* AgMnAlTe3 in Cm: GGA-PBEsol (remark: not the ground state) lowest Γ-point phonon frequency excluding acoustic modes (imaginary reported as negative) 31.25 cm-1